First-principles data

tetragonal MnTiN2 in #141 was studied in DFT-HSE06, where its computed band gap equals 0.00 eV.